{"compound": "Ag3 Au1 Sb4 Sn4", "space_group": "Pc", "method": "optPBE-vdW", "remark": "doubtful: it includes the strain energy of another functional's geometry", "formation energy per atom [eV per atom]": 0.08}
{"compound": "W3Se2Te4", "space_group": "P-6m2", "system": "I substituting for Se, 1 in 8", "method": "rVV10", "remark": "doubtful", "net magnetic moment of the simulation cell (spin only) [Bohr magnetons]": 0.089, "maximum local spin moment [Bohr magnetons]": 0.023}
{"compound": "Cd1 Hg1 Te2", "system": "(001) film, around 12 Å in thickness, indices relative to the ordered structure's axes, outermost Te exchanged for Se", "method": "WC", "EA [eV]": 4.06}
{"compound": "Ta8RuAlC6", "space_group": "P-6m2", "method": "LDA", "formation energy per atom [eV per atom]": -0.62}
{"compound": "As1 Cs3 Fe3 Li3 S5", "space_group": "P1", "system": "well-separated dopants", "method": "rMS-RPBEl", "net magnetic moment of the simulation cell (spin only) [Bohr magnetons]": 22, "maximum local spin moment [Bohr magnetons]": 3.356}
{"compound": "(110)-oriented Co2 Fe3 Pd1 surface", "space_group": "P4/mmm", "system": "d_slab = 3.8 Å", "method": "r2SCAN", "magnetization M [μ_B/atom]": 2.20}
{"compound": "Ga1 Mg1 N3 Sn1", "space_group": "Cc", "system": "neutral gallium-on-tin antisite, pure-element reservoirs, 36-atom supercell", "method": "PET-OMat-S (machine-learned potential)", "formation energy E_f [eV]": -0.14}
{"compound": "(100)-oriented Al1 Zn1 surface", "space_group": "P4/nmm", "system": "d_slab = 9.8 Å", "method": "LDA", "remark": "doubtful: it includes the strain energy of another functional's geometry", "surface energy γ [J/m^2]": 1.05}
{"compound": "Hf4Zr2CN5", "space_group": "C2/m", "system": "(010) surface, 14.5 Å film", "method": "r2SCAN+SOC", "DOS within ~0.2 eV of EF [states/eV per atom]": 0.350}
{"compound": "SnZrGe2O7", "space_group": "C2", "system": "neutral Ge vacancy, 33-atom cell", "method": "HSE06", "calculated widest gap in the density of states around EF [eV]": 3.225, "calculated HOMO-LUMO gap [eV]": 3.225}
{"compound": "Ir6 Mn1 Ti5", "space_group": "Immm", "system": "platinum replacing iridium (13-fold site), 1 in every 12 substituted", "method": "MACE-MPA-0 (machine-learned potential)", "ΔE_sub [eV]": -0.08}
{"compound": "(001)-oriented N3 Sc2 Y1 surface", "space_group": "P4/nmm", "system": "d_slab = 13.8 Å", "method": "PBEsol", "surface energy γ [J/m^2]": 0.83}
{"compound": "(110)-oriented Ga1 Ir2 Ti8 surface", "space_group": "C2/m", "system": "d_slab = 12.3 Å", "method": "r2SCAN", "work function [eV]": 3.45}
{"compound": "Hf2 Mg1 Ni2", "system": "(100) film, around 7 Å in thickness, indices relative to the ordered structure's axes, outermost Hf exchanged for Sc", "method": "rev-vdW-DF2", "DOS within ~0.2 eV of EF [states/eV per atom]": 0.814}
{"compound": "Ga4 Ir2 Sr3", "space_group": "C2/m", "system": "lanthanum replacing strontium (15-fold site), 1 in every 12 substituted", "method": "r2SCAN", "lattice parameter along the a axis [angstrom]": 11.45, "lattice parameter b [angstrom]": 4.455, "cell parameter along the c axis [angstrom]": 8.608, "average nearest-neighbor distance at the 15-coordinate dopant site [angstrom]": 3.395, "lattice volume change on a per-atom basis [%]": -0.631}
{"compound": "Al2 C5 Hf2 Zr2", "space_group": "Cm", "method": "mTASK", "DOS within ~0.4 eV of EF [states/eV per atom]": 0.283}
{"compound": "Ga1 Ni1 Zn1", "space_group": "P4₂/mmc", "system": "iron replacing nickel, Fe doping level: 25%", "method": "MS-PBEl", "DOS within ~0.4 eV of EF [states/eV per atom]": 0.399}
{"compound": "As1 Cd2 Cs1 Rb1 Sb1", "space_group": "P1", "method": "vdW-DF2", "DOS within ~0.4 eV of EF [states/eV per atom]": 0.112}
{"compound": "In1 Sc1 Zr1", "space_group": "P6₃/mmc", "method": "PET-OMat-S (machine-learned potential)", "incompressibility [GPa]": 74}
{"compound": "As4 In7 P3", "space_group": "Imm2", "system": "neutral copper at an interstitial site, pure-element reservoirs, 28-atom supercell", "method": "LDA", "remark": "doubtful: it includes the strain energy of another functional's geometry", "formation energy E_f [eV]": 1.30}
{"compound": "LiCdPSe4", "space_group": "I-4", "system": "(100) surface, 12.4 Å film", "method": "HSE06", "IP [eV]": 6.50}
{"compound": "YTlSSe", "space_group": "P63mc", "method": "HISS", "remark": "doubtful", "CBM effective mass [m₀]": 0.43}
{"compound": "Al2 Sn4 Sr3", "space_group": "C2/m", "system": "gallium replacing aluminum, 1 in every 6 substituted", "method": "MS2", "remark": "doubtful: it includes the strain energy of another functional's geometry", "ΔE_sub [eV]": -0.12}
{"compound": "Cu1 Mg1 Pt1 Sc1", "space_group": "F4̄3m", "system": "neutral platinum-on-magnesium antisite, supercell of 32 atoms", "method": "r2SCAN+D3(BJ)", "DOS within ~0.4 eV of EF [states/eV per atom]": 0.518}